Relaxed structures from a DFT study of Ti on Ta's site at the ⟨100⟩ edge dislocation in Ta (Im-3m)

They can include metastable forms and reference structures, such as a clean host or a free molecule. Learned potentials proposed many of the starting structures, and made any amorphous part.

The defect in the perfect supercell (Ta251Ti), relaxed in PBEsol with the first 46 atoms held:
252
Lattice="22.9729 0 0 11.4865 20.8855 0 0 0 9.2825" pbc="T T T"
Ta 11.487 2.321 0
Ta 11.487 6.962 0
Ta 6.564 9.283 0
Ta 9.846 9.283 0
Ta 13.127 9.283 0
Ta 16.409 9.283 0
Ta 21.332 11.603 0
Ta 24.614 11.603 0
Ta 22.973 13.924 0
Ta 22.973 18.565 0
Ta 11.487 0 2.321
Ta 11.487 4.641 2.321
Ta 9.846 6.962 2.321
Ta 13.127 6.962 2.321
Ta 8.205 9.283 2.321
Ta 11.487 9.283 2.321
Ta 14.768 9.283 2.321
Ta 19.691 11.603 2.321
Ta 22.973 11.603 2.321
Ta 26.255 11.603 2.321
Ta 21.332 13.924 2.321
Ta 24.614 13.924 2.321
Ta 22.973 16.244 2.321
Ta 11.487 2.321 4.641
Ta 11.487 6.962 4.641
Ta 6.564 9.283 4.641
Ta 9.846 9.283 4.641
Ta 13.127 9.283 4.641
Ta 16.409 9.283 4.641
Ta 21.332 11.603 4.641
Ta 24.614 11.603 4.641
Ta 22.973 13.924 4.641
Ta 22.973 18.565 4.641
Ta 11.487 0 6.962
Ta 11.487 4.641 6.962
Ta 9.846 6.962 6.962
Ta 13.127 6.962 6.962
Ta 8.205 9.283 6.962
Ta 11.487 9.283 6.962
Ta 14.768 9.283 6.962
Ta 19.691 11.603 6.962
Ta 22.973 11.603 6.962
Ta 26.255 11.603 6.962
Ta 21.332 13.924 6.962
Ta 24.614 13.924 6.962
Ta 22.973 16.244 6.962
Ti 0 0 0
Ta 3.267 0 0
Ta 6.566 0.001 0
Ta 9.846 0 0
Ta 13.128 0 0
Ta 16.407 0 0
Ta 19.707 0.001 0.001
Ta 1.644 2.321 0.001
Ta 4.92 2.319 0.001
Ta 8.204 2.321 0
Ta 14.77 2.321 0
Ta 18.053 2.319 0
Ta 21.33 2.324 -0.001
Ta 3.282 4.641 0
Ta 6.563 4.641 0
Ta 9.845 4.641 0
Ta 13.128 4.641 0
Ta 16.41 4.641 0
Ta 19.692 4.641 0
Ta 22.973 4.639 0
Ta 4.922 6.961 0
Ta 8.205 6.962 0
Ta 14.768 6.962 0
Ta 18.051 6.96 0
Ta 21.333 6.961 0
Ta 24.613 6.961 0
Ta 19.691 9.282 0
Ta 22.973 9.282 0
Ta 26.255 9.282 0
Ta 8.205 11.604 0
Ta 11.486 11.605 0
Ta 14.768 11.604 0
Ta 18.05 11.604 0
Ta 27.895 11.603 0
Ta 9.846 13.925 0
Ta 13.127 13.925 0
Ta 16.408 13.926 0.001
Ta 19.691 13.924 0
Ta 26.255 13.924 0
Ta 29.538 13.925 0
Ta 11.486 16.247 0
Ta 14.768 16.246 0
Ta 18.049 16.245 0
Ta 21.332 16.245 0
Ta 24.615 16.245 0
Ta 27.897 16.245 0
Ta 31.178 16.245 0
Ta 13.129 18.563 0.001
Ta 16.407 18.567 0
Ta 19.69 18.565 0.001
Ta 26.256 18.565 0
Ta 29.54 18.567 0
Ta 32.816 18.564 0
Ta 1.641 0.001 2.323
Ta 4.919 0 2.32
Ta 8.204 0 2.321
Ta 14.77 0 2.321
Ta 18.055 0 2.32
Ta 21.332 -0.001 2.323
Ta 3.281 2.32 2.32
Ta 6.563 2.32 2.321
Ta 9.845 2.32 2.321
Ta 13.128 2.32 2.321
Ta 16.411 2.32 2.32
Ta 19.693 2.32 2.321
Ta 22.973 2.309 2.309
Ta 4.922 4.64 2.321
Ta 8.204 4.641 2.321
Ta 14.769 4.641 2.321
Ta 18.051 4.64 2.321
Ta 21.333 4.638 2.32
Ta 24.613 4.637 2.32
Ta 6.564 6.962 2.321
Ta 16.41 6.962 2.32
Ta 19.692 6.961 2.321
Ta 22.973 6.961 2.32
Ta 26.254 6.961 2.321
Ta 18.05 9.283 2.32
Ta 21.332 9.283 2.321
Ta 24.614 9.282 2.321
Ta 27.896 9.283 2.321
Ta 6.564 11.603 2.321
Ta 9.845 11.604 2.321
Ta 13.127 11.604 2.32
Ta 16.409 11.603 2.321
Ta 8.206 13.926 2.321
Ta 11.486 13.925 2.32
Ta 14.768 13.925 2.321
Ta 18.049 13.924 2.32
Ta 27.896 13.924 2.321
Ta 9.847 16.249 2.32
Ta 13.126 16.249 2.321
Ta 16.408 16.246 2.321
Ta 19.691 16.245 2.321
Ta 26.255 16.245 2.321
Ta 29.537 16.246 2.321
Ta 11.486 18.577 2.309
Ta 14.767 18.567 2.321
Ta 18.049 18.566 2.321
Ta 21.332 18.565 2.321
Ta 24.615 18.565 2.321
Ta 27.897 18.566 2.32
Ta 31.179 18.566 2.32
Ta 0 0 4.642
Ta 3.281 0 4.641
Ta 6.563 0 4.642
Ta 9.845 0 4.641
Ta 13.129 0 4.642
Ta 16.411 0 4.641
Ta 19.692 0.001 4.641
Ta 1.639 2.318 4.641
Ta 4.922 2.322 4.642
Ta 8.205 2.321 4.641
Ta 14.769 2.321 4.641
Ta 18.051 2.322 4.641
Ta 21.335 2.318 4.641
Ta 3.281 4.641 4.642
Ta 6.564 4.641 4.642
Ta 9.845 4.641 4.641
Ta 13.128 4.641 4.641
Ta 16.41 4.641 4.641
Ta 19.692 4.641 4.641
Ta 22.973 4.643 4.641
Ta 4.922 6.962 4.641
Ta 8.205 6.962 4.641
Ta 14.769 6.962 4.641
Ta 18.051 6.962 4.641
Ta 21.333 6.959 4.642
Ta 24.614 6.96 4.641
Ta 19.691 9.282 4.641
Ta 22.973 9.282 4.641
Ta 26.255 9.282 4.641
Ta 8.205 11.604 4.641
Ta 11.487 11.605 4.641
Ta 14.768 11.605 4.641
Ta 18.049 11.604 4.642
Ta 27.896 11.604 4.641
Ta 9.846 13.926 4.642
Ta 13.127 13.927 4.641
Ta 16.408 13.925 4.641
Ta 19.691 13.924 4.641
Ta 26.255 13.924 4.642
Ta 29.538 13.924 4.641
Ta 11.486 16.244 4.642
Ta 14.768 16.246 4.642
Ta 18.05 16.245 4.642
Ta 21.331 16.244 4.641
Ta 24.614 16.244 4.641
Ta 27.896 16.245 4.641
Ta 31.178 16.245 4.641
Ta 13.124 18.569 4.642
Ta 16.408 18.565 4.641
Ta 19.691 18.565 4.641
Ta 26.255 18.565 4.641
Ta 29.538 18.565 4.641
Ta 32.821 18.568 4.642
Ta 1.641 0.001 6.959
Ta 4.919 0.001 6.963
Ta 8.204 0 6.962
Ta 14.77 0 6.962
Ta 18.054 0 6.962
Ta 21.332 0 6.96
Ta 3.281 2.32 6.962
Ta 6.563 2.32 6.962
Ta 9.845 2.32 6.962
Ta 13.128 2.32 6.962
Ta 16.41 2.32 6.962
Ta 19.693 2.32 6.962
Ta 22.973 2.309 6.973
Ta 4.923 4.64 6.962
Ta 8.205 4.641 6.962
Ta 14.769 4.641 6.962
Ta 18.051 4.64 6.961
Ta 21.333 4.638 6.962
Ta 24.613 4.637 6.962
Ta 6.564 6.962 6.962
Ta 16.41 6.962 6.962
Ta 19.692 6.962 6.962
Ta 22.973 6.961 6.963
Ta 26.254 6.961 6.962
Ta 18.05 9.283 6.962
Ta 21.332 9.283 6.962
Ta 24.614 9.282 6.962
Ta 27.896 9.283 6.962
Ta 6.564 11.603 6.962
Ta 9.846 11.604 6.962
Ta 13.127 11.604 6.962
Ta 16.409 11.603 6.962
Ta 8.206 13.925 6.962
Ta 11.486 13.925 6.963
Ta 14.767 13.925 6.962
Ta 18.049 13.924 6.963
Ta 27.896 13.924 6.962
Ta 9.846 16.249 6.962
Ta 13.127 16.248 6.963
Ta 16.409 16.246 6.962
Ta 19.691 16.245 6.962
Ta 26.255 16.245 6.962
Ta 29.538 16.246 6.961
Ta 11.487 18.577 6.974
Ta 14.767 18.566 6.963
Ta 18.049 18.566 6.962
Ta 21.332 18.566 6.962
Ta 24.614 18.565 6.962
Ta 27.897 18.566 6.962
Ta 31.179 18.566 6.962
